{"compound": "H interstitial in low-density amorphous InGaZnO4 (4.75 g/cm³)", "system": "mean over samples", "method": "HSE06 (relaxed in HSE06)", "remark": "a learned potential made the glass; the activation energy is too high, to judge by measurements", "long-range E_m from the lowest-energy site in the +1 charge state [eV]": 1.60}